Simulation summary

With PBEsol on HSE06 geometries, we obtain for the Ge-Mg pair (GeGa–MgGa) in monoclinic gallium(III) oxide (charge +1, spin 1/2, on the Ga site with 4 O at a mean 1.84 Å and the Ga site with 6 O at a mean 2.00 Å, about C1 symmetry, nucleus: Ga with 4 O at 1.82 to 1.91 Å, 3.25 Å from the atom with the most spin) (remark: the isotropic part lacks core polarization) a Fermi contact term for ⁶⁹Ga of -34.0 MHz and an axial hyperfine coupling constant b of ⁶⁹Ga (with A∥ = a + 2b) of 0.83 MHz. Calculations on the As-B pair (AsN–BGa) in GaN (gallium nitride) (charge +1, spin 1/2, about Cs symmetry, nucleus: Ga with 4 N at 1.93 to 2.01 Å, 4.77 Å from the atom with the most spin, mean of 2 alike) with DD-PBE0 on HSE06 geometries (remark: the isotropic part lacks core polarization) yield a Fermi contact term for ⁶⁹Ga of 13.0 MHz and an axial hyperfine coupling constant b of ⁶⁹Ga (with A∥ = a + 2b) of 7.32 MHz. With r2SCAN on HSE06 geometries, we obtain for the O-Si pair (OAs–SiAs) in GaAs (gallium arsenide) (charge -1, spin 1/2, about C1 symmetry, nucleus: Ga with 4 As at 2.45 to 2.46 Å, 4.05 Å from the atom with the most spin, the lower in isotropic coupling's size of 2 such) (remark: this charge is never the stable one; the isotropic part lacks core polarization; in a test radical the isotropic part was over 25% off the all-electron value) a Fermi contact term for ⁶⁹Ga of 115 MHz and an axial hyperfine coupling constant b of ⁶⁹Ga (with A∥ = a + 2b) of 6.06 MHz.